With PBEsol on r2SCAN+rVV10 geometries, we obtain for an isolated slab with 8 metal-atom layers built from bulk ferroelectric Pca21 ZrO2 in the (101) orientation (bulk P along [001], NH-substituted surfaces (3 O replaced per 37 Å² on each)) (remark: not checked against measurements; includes the effect of the field from its faces' net charge; it may have no barrier to the lower form; only metastable) a slab excess energy over the bulk crystal and isolated NH3 and H2O at 0 K, divided by the combined area of both faces of 2.928 J/m² and an excess energy over the bulk monoclinic (P21/c) polymorph and free NH3 and H2O molecules at 0 K of 899.4 meV per cation.
Calculations on an isolated slab with 6 metal-atom layers built from bulk ferroelectric Pca21 Hf0.5Zr0.5O2 in the (001) orientation (polar along c, alternating Hf/Zr cation planes, 26 Å² surface cell with 1 HF added per face, faces named after the polarization direction as cut) with HSE06 on r2SCAN+rVV10 geometries (remark: not checked against measurements; the film left that phase as it relaxed, and what it became depends on the search) yield a surface excess energy per unit area relative to the parent crystal and gaseous HF at 0 K, averaged over both sides of -0.014 J/m² and an E_rel w.r.t. monoclinic P21/c bulk and HF(g) at 0 K of 63.3 meV per cation.